Computed values

Q: What does PBEsol give for SrCaZrCrO6 in Pmmm?
A: The formation energy is -2.86 eV/atom.

Task: estimate the PW91 result for altaite (lead(II) telluride) (uniaxial strain ∥ [001]: +0.5%).
Answer: energy relative to the unstrained cell 0.250 meV/atom and uniaxial stress, positive in tension 0.516 GPa

Q: What does PBEsol give for IrPt4Al7 in P2/m?
A: The density of states within about 0.4 eV of the Fermi level is 0.321 states/eV per atom.

Task: estimate the GFN1-xTB (tight binding) result for zinc-blende InAs in F-43m (-1.2% biaxial strain in the (111) plane).
Answer: lowest optical phonon at the zone centre (negative if imaginary) 232.3 cm⁻¹

Task: estimate the HSE06@PBE result for tellurium tetrafluoride in P2_12_12_1.
Answer: calculated smallest direct gap 5.234 eV

Task: estimate the PBE result for MnFeGaAs in P2_1 (ε_biax = +1.5% in the (010) plane).
Answer: net magnetic moment 0.76 μB/atom

Task: estimate the PBE result for CoB in Pnma (-2.4% uniaxial strain along [010]).
Answer: energy relative to the unstrained cell 5.040 meV/atom and uniaxial stress, positive in tension -8.064 GPa

Task: estimate the PBEsol result for Ba5P4 in Pnma (+1.6% uniaxial deformation along [001], cell otherwise fixed).
Answer: mean distance to the nearest neighbour 2.988 Å, shortest distance from Ba to its first shell of neighbours 3.167 Å and longest distance from Ba to its first shell of neighbours 4.031 Å